DFT-r2SCAN run on LaCu3S3 (R-3, no. 148), bismuth-for-sulfur substitution, on 1 of 12 sublattice sites finished: lattice parameter a = 6.805 Å, length of lattice vector c = 20.32 Å, average nearest-neighbor distance at the 4-coordinate dopant site = 2.666 Å, ΔV_atom/V_atom = 2.865 %
DFT-r2SCAN run on AlB2N3 (P63/mcm, no. 193), sheet, thickness of 5 layers finished: calculated minimum direct energy gap = 3.757 eV